{"compound": "MgF2(110)", "system": "ligand transfer F* + Hhfac → hfac* + HF, which hands hfac to a top Mg atom (originally bonded to 5 F), 1.58 nm² cell", "method": "r2SCAN+rVV10", "remark": "the product has a lower form", "length of the new O-Mg bond in the product [Å]": 1.95}